Simulation summary

* the gas-phase reaction Ti(OMe)3(OtBu) → Ti(OMe)3 + OtBu: ωB97M(2)//PBE0-D3(BJ) (remark: not checked against measurements) bond strength as the dissociation enthalpy at T = 298 K 405.9 kJ/mol
* clean tungsten (110) surface, reaction [C4H7O]* + HfI4 → I* + [C4H7O]HfI3* at a full inhibitor layer of butanal (bound by butanal → C4H7O* + ½ H2; 4.0 per nm²), lateral cell area 1.48 nm², under 10 Pa of gas: transition-state theory on rev-vdW-DF2//r2SCAN+rVV10 (remark: not checked against measurements; a product has no bond to the surface, and might desorb; from a constrained structure, not a true saddle; the top may be a constrained point on the way into the layer; with estimated vibrations) base-10 logarithm of the reverse rate coefficient in s⁻¹ at 250 °C 4.8
* the aqueous cleavage of the Ge-O bond of GeH(GeH3)2-OH (a cluster model of germanium) by HF with H3O⁺, 3 further explicit waters, etchant at 1 mol/L, its parts already together, associative path: r2SCAN-D4/SMD//B3LYP-D4 (remark: this method missed its lab check; a structure keeps a stray imaginary mode) ΔG_TS1 referenced to the separate reactants (Ge–F bond making and H transfer, T = 25 °C) 18.2 kJ/mol
* CNC(CH3)(O)NC on Rh(111): rev-vdW-DF2 q_ads (Bader) -0.98 e, adsorption-induced work function change at a coverage of one adsorbate per 1.01 nm² 0.07 eV, highest unscaled harmonic adsorbate frequency ω_max 3064 cm⁻¹
* NiSi(010) (Pnma, b < a and b < c) with 3.5 H atoms per nm² adsorbed on the clean surface, reaction 1/2 H2(g) → H(surface), A = 1.13 nm² per surface cell: rev-vdW-DF2//r2SCAN+rVV10 (remark: not checked against measurements; the starting surface has a lower form) mean energy of reaction for building up this coverage from zero -0.51 eV, mean energy of reaction for raising the coverage from 0.9 per nm² to this value -0.51 eV
* m-ZrO2, Al–H defect pair (Al_Zr–H_i), net charge -2 e: DFT (r2SCAN) (remark: such values missed their lab check) O 1s binding energy shift relative to defect-free bulk in the initial-state approximation (single atom 0.4 Å from the defect centre) -0.79 eV, O 1s binding energy shift relative to defect-free bulk in the initial-state approximation (single atom 2.3 Å from the defect centre) -0.67 eV, O 1s binding energy shift relative to defect-free bulk in the initial-state approximation (single atom 2.4 Å from the defect centre) -0.22 eV, O 1s binding energy shift relative to defect-free bulk in the initial-state approximation (single atom 2.6 Å from the defect centre) -0.82 eV, O 1s binding energy shift relative to defect-free bulk in the initial-state approximation (single atom 2.8 Å from the defect centre) -0.19 eV, O 1s binding energy shift relative to defect-free bulk in the initial-state approximation (single atom 2.9 Å from the defect centre) -0.52 eV
* amorphous Ga2O3, Ga atom (neighbours O at 1.85, 1.85, 1.88 and 1.90 Å; nearest metal Ga at 2.95 Å; 4.99 Å from the defect) at an O vacancy (charge +1; the missing O was bonded to 3 Ga; nearest metals Ga at 1.7 Å, Ga at 2.1 Å, Ga at 2.4 Å, Ga at 3.2 Å and Ga at 3.4 Å): DFT (r2SCAN) (remark: a learned potential made the glass; this form is never the stable one in HSE06) l = 0 component of the spin population in the atom's PAW augmentation sphere 0.006 electrons, p-orbital spin population in the atom's PAW sphere 0.003 electrons, d component of the site-projected spin magnetisation (PAW sphere) 0.001 electrons
* hafnon (HfSiO4), Zn on the Hf site, net charge -2 e: DFT (r2SCAN) (remark: such values missed their lab check; the frozen core may make Si's shifts 10 to 20% too large) initial-state Si 2p core-level shift (CLS) in binding energy vs. pristine bulk, mean over 2 atoms 3.0 Å from the defect centre -0.98 eV, Si 2p binding energy shift relative to defect-free bulk in the initial-state approximation (single atom 3.6 Å from the defect centre) -0.71 eV
* clean ruthenium (0001) surface, reaction [C5H14NSi]* + HfCp(OMe)3 → OMe* + [C5H14NSi]Hf(C5H5)(OMe)2* (HfCp(OMe)3 = (cyclopentadienyl)trimethoxohafnium) at a full inhibitor layer of (dimethylamino)trimethylsilane (bound by SiMe3(NMe2) → SiC5H14N* + ½ H2; 1.9 per nm²), lateral cell area 1.57 nm², under 10 Pa of gas: transition-state theory on optB88-vdW//r2SCAN+rVV10 (remark: not checked against measurements; an unconfirmed saddle; with estimated vibrations) log10(k/s⁻¹) from the adsorbed state at 250 °C -10.6
* HO2⁻-mediated Ge–Ge bond oxidation of the Ge model cluster Ge(GeH3)F2–GeH3 in water, multistep oxidation in 1 M etchant with 3 extra explicit solvent waters: LC-ωPBE-D3(BJ)/SMD//B3LYP-D4 (remark: this method missed its lab check) Gibbs free energy of association of the separated reactants into the reactant complex at 25 °C 16.5 kJ/mol, G(adduct intermediate) − G(separated reactants) at 25 °C -22.1 kJ/mol, relative Gibbs energy of TS2 at 25 °C (forming Ge-O, breaking Ge-Ge and O-O, transferring H, separated reactants = 0) 81.3 kJ/mol, Gibbs free energy change from the separated reactants to the product complex at 25 °C -414.7 kJ/mol
* cyclo[CCCHCHCH]* → CHCHCHCC* on the Si-terminated (10-12) slab of NbSi2: RPBE//rev-vdW-DF2 (remark: the surface itself rearranges) forward activation barrier from the adsorbed reactant 1.68 eV
* Co_6 on α-cristobalite SiO2(101) with 4.9 F/nm², not reacted with the substrate: HSE06+D3(BJ)//r2SCAN+rVV10 (remark: the same calculation in r2SCAN+rVV10 missed its lab check; the program warned about an electronic state) energy of the heaped or upright form less the flat-lying form -1.49 eV
* amorphous Al2O3 with 7.2 OH per nm², C atom (bonded to 3 H and Si; one of 3 alike) of intact adsorbed SiMe3(OEt), coverage 0.90 per nm²: PBEsol ΔSCF on r2SCAN+rVV10 geometries (remark: not checked against measurements; one small patch, and a learned potential made the glass; the surface is metastable, as it has a lower form) core-level C 1s binding-energy shift (relative to C bonded to 3 H and Si in gaseous SiMe3(OEt)) -0.05 eV
* a-Si3N4, reaction Si-N + HCl → Si-Cl + H-N of one molecule with one Si-N bond, bond selected as typical, Si–N distance 1.68 Å, first shell of 4 N for the attacked Si and 3 Si for the leaving N, Si–N–Si angles involving the bond 126°, 137°: PBE0-D3(BJ) on r2SCAN+rVV10 geometries (remark: the same calculation in r2SCAN+rVV10 missed its lab check on reaction energies; a learned potential made the glass; other bonds change too; the molecule splits at another bond first; the attacked bond doesn't fully break) overall reaction energy from the free gas molecule and guest-free glass to the product (negative if downhill) 3.11 eV
* nitrogen-doped HfO2, monoclinic P21/c polymorph, 6.25% anion-site substitution, 3.12% of O sites vacant as compensation, variable-cell relaxation to zero stress, Hf32O58N4 supercell: DFT (PBEsol) (remark: not checked against measurements) calculated energy band gap (counting any defect levels) 3.3 eV
* ABC-type thermal ALD of Ir on Ir(111) (A = IrCp(CO)2, B = O3, C = H2), doses: 10 Pa for 2 s then 100 Pa for 10 s then 100 Pa for 10 s, with 5 s purges: a mean-field microkinetic model on optB88-vdW//rev-vdW-DF2 (worse than guessing on published processes) (remark: this model missed its lab check; the precursor already loosens a ligand as it lands; the model has no sink for the precursor's carbon, so any that stays limits growth; self-limited growth) net Ir growth per cycle at 200 °C 1.3 atoms/nm², net Ir growth per cycle at 300 °C 4.7 atoms/nm²